Computed values

Ni3V2O8 in Cmce, Cu substituting for Ni (site 2 of 2), 1 in 6 by vdW-DF-cx (remark: doubtful: it includes the strain energy of another functional's geometry) -> substitution energy E_sub 0.80 eV
Nb₃VGa₂C₂ in No. 156, germanium on the gallium site (next to 6 Ga, 3 Nb and 3 V), 1 in every 8 substituted by r2SCAN -> substitution energy E_sub 0.09 eV
CaSi₂O₅ in No. 2, iron on the silicon site (site 5 of 5), 1 in every 8 substituted by MS1 (remark: doubtful: it includes the strain energy of another functional's geometry) -> substitution energy E_sub 5.69 eV
Ca2SnO4 in Pbam, Te substituting for Sn, 1 in 8 by r²SCAN+rVV10 -> substitution energy E_sub 3.38 eV
zinc cyanamide (ZnCN₂) in No. 5, calcium on the zinc site, 1 in every 8 substituted by HSE06 (remark: doubtful: it includes the strain energy of another functional's geometry) -> substitution energy E_sub -2.49 eV
CaGe2O5 in P-1, As substituting for Ge (site 3 of 3), 1 in 8 by r2SCAN -> substitution energy E_sub 3.07 eV
Sr₂AlBiO₆ in No. 14, tin on the aluminum site, 1 in every 4 substituted by PBEsol -> substitution energy E_sub 3.19 eV
La₂Y₂Ge₂O in No. 139, chlorine on the oxygen site, 1 in every 5 substituted by PBEsol -> substitution energy E_sub 4.48 eV
Pd3B in Pnma, Ni substituting for Pd (14-fold site), 1 in 24 by PET-OMat-S (machine-learned potential) -> substitution energy E_sub 0.46 eV
thortveitite-type In2Ge2O7 in C2/m, Te substituting for Ge, 1 in 6 by HSE06 -> substitution energy E_sub 3.86 eV
Y₄PtIn₃ in No. 123, palladium on the platinum site, 1 in every 4 substituted by PET-MAD-S 1.6 (machine-learned potential) -> substitution energy E_sub 0.76 eV
ThSnI6 in P-31c, Y substituting for Th, 1 in 4 by PBEsol -> substitution energy E_sub 0.70 eV
YUO₄ in No. 141, protactinium on the uranium site, 1 in every 4 substituted by r2SCAN (remark: doubtful: it includes the strain energy of another functional's geometry) -> substitution energy E_sub -1.58 eV
Nb₆IrSn in No. 200, lead on the tin site, 1 in every 4 substituted by HSE06 (remark: doubtful: it includes the strain energy of another functional's geometry) -> substitution energy E_sub 1.18 eV
BaTiS₄ in No. 15, zirconium on the titanium site, 1 in every 8 substituted by optPBE-vdW (remark: doubtful: it includes the strain energy of another functional's geometry) -> substitution energy E_sub -0.56 eV
La₈PtAs₃Te₄ in No. 166, sulfur on the tellurium site (site 1 of 2), 1 in every 8 substituted by r2SCAN -> substitution energy E_sub -0.56 eV
Hf₃Zr₅N₈ in No. 166, bismuth on the zirconium site (site 3 of 3), 1 in every 10 substituted by PBEsol -> substitution energy E_sub 7.41 eV
Li₂Sn₂Se₃ in No. 2, magnesium on the lithium site, 1 in every 10 substituted by OFR2 (remark: doubtful: it includes the strain energy of another functional's geometry) -> substitution energy E_sub 0.63 eV
LaPt₄Ag in No. 216, cadmium on the silver site, 1 in every 4 substituted by r2SCAN -> substitution energy E_sub -0.68 eV
indium nitride (InN), selenium on the indium site, 1 in every 24 substituted by PBEsol -> substitution energy E_sub 3.63 eV
Mg₂Cd₂ZnTe₅ in No. 8, arsenic on the tellurium site (site 1 of 5), 1 in every 15 substituted by PET-OMat-S (machine-learned potential) -> substitution energy E_sub 1.37 eV
La₄Ga₃Sn in No. 25, zinc on the gallium site (site 1 of 3), 1 in every 12 substituted by r2SCAN -> substitution energy E_sub 0.93 eV
Rb₂BaSn₂Se₄ in No. 12, antimony on the selenium site (6-fold site), 1 in every 12 substituted by MS1 (remark: doubtful: it includes the strain energy of another functional's geometry) -> substitution energy E_sub 1.94 eV
Sr₂Au₅Al₅ in No. 47, copper on the gold site (next to 6 Al), 1 in every 10 substituted by MACE-MPA-0 (machine-learned potential) -> substitution energy E_sub 0.72 eV
D022 TaAl3 in I4/mmm, Pt substituting for Al (site 2 of 2), 1 in 27 by TM (remark: doubtful: it includes the strain energy of another functional's geometry) -> substitution energy E_sub -0.78 eV
PdNiSb in No. 216, lead on the antimony site, 1 in every 8 substituted by PBEsol -> substitution energy E_sub 0.85 eV
TiPtSi₂ in No. 31, germanium on the silicon site (next to 4 Pt, 3 Si and 3 Ti), 1 in every 16 substituted by PBEsol -> substitution energy E_sub 0.56 eV
FePd2O6, Ni substituting for Pd in a sheet, 1 in 8 by r²SCAN+rVV10 (remark: doubtful: the cells may be in different spin or electronic states, so their differences needn't come from the stated change) -> substitution energy E_sub -2.60 eV
AgInSn in No. 216, gallium on the indium site, 1 in every 8 substituted by MS-PBEl -> substitution energy E_sub 0.18 eV
Ga₂S₂Te in No. 109, iodine on the tellurium site, 1 in every 6 substituted by LDA (remark: doubtful: it includes the strain energy of another functional's geometry) -> substitution energy E_sub 0.66 eV
Ba₂Pd₅B₄ in No. 12, aluminum on the boron site (9-fold site), 1 in every 12 substituted by PET-OMat-S (machine-learned potential) -> substitution energy E_sub 0.38 eV
Sr₄Pd₅Zn₃ in No. 187, magnesium on the zinc site (site 2 of 2), 1 in every 9 substituted by r²SCAN+SOC (remark: doubtful: it includes the strain energy of another functional's geometry) -> substitution energy E_sub 0.38 eV